DFT results

4H-SiC, migration of the B_Si–V_Si pair, path: the lowest for long-range travel within one plane, charge -2 by DFT (PBEsol) (remark: a rival form or path lies close; the pair may not be bound; the supercell may bias an open shell's anisotropy; not checked against measurements) => slope of migration energy vs. tensile biaxial strain in the (001) plane 70 meV/%, lowest (signed) strain coefficient of the migration energy among orientations, under uniaxial tension along [100] -21 meV/%, maximum strain derivative of the migration barrier over orientations, uniaxial stress along [100] (tensile strain positive) 125 meV/%
baddeleyite-type HfO2, diffusion of interstitial vanadium, path: the lowest for long-range travel along one line, charge +2 by HSE06 hybrid DFT (remark: a rival form or path lies close; the supercell may bias an open shell's anisotropy; not checked against measurements) => slope of migration energy vs. tensile biaxial strain in the (001) plane -123 meV/%, strain derivative of the migration barrier for uniaxial stress along [100] (tensile strain positive) -114 meV/%
α-quartz SiO2 (space group P3221), Fe migration by the interstitial mechanism, path: the lowest for long-range travel along one line, charge +1 by DFT (PBEsol) (remark: the supercell may bias an open shell's anisotropy; not checked against measurements) => slope of migration energy vs. tensile biaxial strain in the (001) plane 16 meV/%, lowest (signed) strain coefficient of the migration energy among orientations, under uniaxial tension along [100] -5 meV/%, maximum strain derivative of the migration barrier over orientations, uniaxial stress along [100] (tensile strain positive) 29 meV/%
ZnGaInO4 (space group P2/m), diffusion of interstitial Cr, with its cations ordered, path: the lowest for long-range travel along one line, charge +3 by DFT (PBEsol) (remark: depends on the cell's size; a rival form or path lies close; the supercell may bias an open shell's anisotropy; not checked against measurements) => slope of migration energy vs. tensile biaxial strain in the (001) plane -186 meV/%, strain derivative of the migration barrier for uniaxial stress along [100] (tensile strain positive) -106 meV/%
beta-Ga2O3, diffusion of interstitial Fe, path: the lowest for long-range travel along one line, charge +3 by DFT (PBEsol) (remark: a rival form or path lies close; the supercell may bias an open shell's anisotropy; not checked against measurements) => slope of migration energy vs. tensile biaxial strain in the (001) plane -32 meV/%, strain derivative of the migration barrier for uniaxial stress along [100] (tensile strain positive) -8 meV/%
zincite (ZnO), diffusion of interstitial N, path: the lowest for long-range travel, charge +1 by r2SCAN meta-GGA (remark: a rival form or path lies close; the supercell may bias an open shell's anisotropy; not checked against measurements) => slope of migration energy vs. tensile biaxial strain in the (001) plane 47 meV/%, lowest (signed) strain coefficient of the migration energy among orientations, under uniaxial tension along [100] 0 meV/%, maximum strain derivative of the migration barrier over orientations, uniaxial stress along [100] (tensile strain positive) 37 meV/%